compound, space group, case, theory, longest Ho bond length in the first coordination shell [Å], strain averaged over the two transverse directions [%]
HoSCl, "Pmmn, No. 59", +0.75% uniaxial strain along [001], rev-vdW-DF2, 2.739, -0.081